Within r²SCAN, Ca2CuGa2 (C2/m, No. 12) is found to have an elastic modulus c46 of 4.0 GPa.
BiCu2GaSe4 (I-42m, No. 121) was studied in r²SCAN+rVV10 (remark: elastically unstable), where its elastic modulus c11 equals 75.6 GPa, its elastic modulus c12 equals 61.2 GPa, its elastic modulus c13 equals 53.7 GPa, its elastic modulus c33 equals 70.4 GPa, its elastic modulus c44 equals -3.8 GPa and its elastic modulus c66 equals 6.9 GPa.
Within r²SCAN, MgCo2Al3 (P4/mmm, No. 123) is found to have an elastic modulus c11 of 202 GPa, an elastic modulus c12 of 68.8 GPa, an elastic modulus c13 of 86.0 GPa, an elastic modulus c33 of 112 GPa, an elastic modulus c44 of 78.4 GPa and an elastic modulus c66 of 99.0 GPa.
TiPd9Al2 (P4/mmm, No. 123) was studied in r²SCAN, where its elastic modulus c11 equals 236 GPa, its elastic modulus c12 equals 157 GPa, its elastic modulus c13 equals 164 GPa, its elastic modulus c33 equals 228 GPa, its elastic modulus c44 equals 102 GPa and its elastic modulus c66 equals 98.5 GPa.
Within r²SCAN, hP16-WB3 (P63/mmc) is found to have an elastic modulus c11 of 667 GPa, an elastic modulus c12 of 106 GPa, an elastic modulus c13 of 168 GPa, an elastic modulus c33 of 489 GPa and an elastic modulus c44 of 275 GPa.
Within r²SCAN, Y3Rh9In3Si2 (P-62m, No. 189) is found to have an elastic modulus c11 of 230 GPa, an elastic modulus c12 of 96.7 GPa, an elastic modulus c13 of 140 GPa, an elastic modulus c33 of 213 GPa and an elastic modulus c44 of 83.2 GPa.
C9H9ClCuN5 (P-1, No. 2) was studied in r²SCAN+rVV10, where its elastic modulus c11 equals 27.1 GPa, its elastic modulus c12 equals 12.2 GPa, its elastic modulus c13 equals 15.8 GPa, its elastic modulus c22 equals 32.5 GPa, its elastic modulus c23 equals 37.2 GPa and its elastic modulus c33 equals 72.9 GPa.
Ba4Cu3Zn (Pmm2) was studied in r²SCAN, where its elastic modulus c44 equals 8.8 GPa, its elastic modulus c55 equals 7.9 GPa and its elastic modulus c66 equals 11.5 GPa.
Within r²SCAN+U, Cu5Mn2O10 (P-1) is found to have an elastic modulus c44 of 43.6 GPa, an elastic modulus c55 of 43.6 GPa, an elastic modulus c66 of 56.9 GPa, an elastic modulus c14 of 4.2 GPa, an elastic modulus c15 of 28.5 GPa and an elastic modulus c16 of 24.9 GPa.
Within r²SCAN, Zr8O3N2 (C2/m, No. 12) is found to have an elastic modulus c46 of -6.5 GPa.
Within r²SCAN+rVV10, La2PTe (R-3m, No. 166) is found to have an elastic modulus c11 of 117 GPa, an elastic modulus c12 of 35.3 GPa, an elastic modulus c13 of 52.5 GPa, an elastic modulus c33 of 104 GPa, an elastic modulus c44 of 55.6 GPa and an elastic modulus c14 of 22.7 GPa.
Within r²SCAN, Zr3N4 (Pnma) is found to have an elastic modulus c11 of 235 GPa, an elastic modulus c12 of 141 GPa, an elastic modulus c13 of 133 GPa, an elastic modulus c22 of 426 GPa, an elastic modulus c23 of 127 GPa and an elastic modulus c33 of 467 GPa.